DFT results

[r²SCAN+rVV10] Cs2BrCl5 [P2/m]: magnetic moment = 0.0 μB per atom
[r2SCAN meta-GGA] SnCaLi2 [Fm-3m, No. 225]: magnetic moment = 0.0 μB per atom
[r²SCAN+rVV10] Ga2CaP2 [P63/mmc, No. 194]: magnetic moment = 0.0 μB per atom
[r²SCAN+D4] BiGaS2 [Fd-3m]: magnetic moment = 0.0 μB per atom
[r2SCAN meta-GGA] CuZrGe [I4/mmm, No. 139]: magnetic moment = 0.0 μB per atom
[r²SCAN+U] MoLiRbO4 [P3, No. 143]: magnetic moment = 0.0 μB per atom
[r2SCAN meta-GGA] Y3O4Br [R-3m, No. 166]: magnetic moment = 0.0 μB per atom
[r2SCAN meta-GGA] Li3GaSiO5 [Pna21]: magnetic moment = 0.0 μB per atom
[DFT (PBE)] Ag2ScNa3 [P4/mmm, No. 123]: magnetic moment = 0.0 μB per atom
[optB86b-vdW] β-SeO2: magnetic moment = 0.0 μB per atom
[r²SCAN+rVV10] Ge2ON2 [Cmc21, No. 36]: magnetic moment = 0.0 μB per atom
[r²SCAN+rVV10] Ag2CdGeS4 [Pna21]: magnetic moment = 0.0 μB per atom
[r2SCAN meta-GGA] Ba4O5 [I4mm, No. 107]: magnetic moment = 0.0 μB per atom
[r2SCAN meta-GGA] Ni2PtGe [I4/mcm]: magnetic moment = 0.0 μB per atom
[optB86b-vdW] Mg5Sb2Te2 [R-3m, No. 166]: magnetic moment = 0.0 μB per atom
[r²SCAN+rVV10] tetragonal InTlSe2: magnetic moment = 0.0 μB per atom